DFT results

Formula & System & Functional & Remark & Result \\
\hline
Be + As system (two neutral atoms in free space) & lowest state found, impact parameter b = 0, vs. Ecm & scalar-relativistic CCSD(T) & not checked against measurements & distance of closest approach at 1 eV 1.622 Å; distance of closest approach at 3 eV 1.495 Å; distance of closest approach at 10 eV 1.267 Å; distance of closest approach at 30 eV 0.993 Å; distance of closest approach at 100 eV 0.708 Å; distance of closest approach at 300 eV 0.506 Å \\
an isolated pair of neutral Ne and Nb atoms & lowest electronic state found, head-on collision, by centre-of-mass energy & scalar-relativistic MP2 & not checked against measurements & distance of closest approach at 1000 eV 0.4706 Å; distance of closest approach at 3000 eV 0.3072 Å \\
gas-phase dissociation AcOMe → CH3CO + OCH3 & parent molecule: methyl acetate & B2GP-PLYP-D3(BJ)//ωB97X-D3(BJ) & not checked against measurements & bond dissociation energy D_0 4.18 eV \\
gas-phase dissociation NbF4(NHMe)⁻ → NbF3(NHMe) + F⁻ & - & ωB97M-V//ωB97X-D3(BJ) & not checked against measurements & D(0 K) 3.68 eV \\
7 at.% F-doped silica glass (SiOF) modeled as Si36F8O68 & one Cl2 molecule & r2SCAN+rVV10 & not checked against measurements; the glass is a bond-switching model & energy of solution at the energetically preferred site (w.r.t. the free gas, negative means bound, median of 5 model cells) -0.50 eV; energy of solution from the free gas into the most stable site, zero-point energy included (negative if bound, median of 5 simulation cells) -0.48 eV \\
the aqueous cleavage of the Si-N bond of Si(NH2)3-NHBH2 (a cluster model of SiBN) by F⁻ & 3 further explicit waters, etchant at 1 mol/L, associative path & ωB97M-V/C-PCM//B3LYP-D4 & this method missed its lab check; the change with temperature is unreliable; ωB97M-V's Si-N barriers are far below those from measured etch rates & log10 of the per-bond transition state theory rate in s⁻¹ at 80 °C in 1 M etchant -6.9 \\
reaction RuCp2(g) + 20 H2O(g) → Ru(s) + 10 CO2(g) + 25 H2(g) & - & CCSD(T) with measured sublimation enthalpies & - & ΔH_rxn(298 K) 7.64 eV \\
O + Tc system (two neutral atoms in free space) & lowest state identified, spin-unrestricted SCF & scalar-relativistic r2SCAN & - & spin-squared expectation value ⟨S²⟩ at 1 Å 0.75; spin-squared expectation value ⟨S²⟩ at 1.1 Å 0.75; spin-squared expectation value ⟨S²⟩ at 1.2 Å 0.75; spin-squared expectation value ⟨S²⟩ at 1.3 Å 0.75; spin-squared expectation value ⟨S²⟩ at 1.4 Å 0.76; spin-squared expectation value ⟨S²⟩ at 1.5 Å 8.76 \\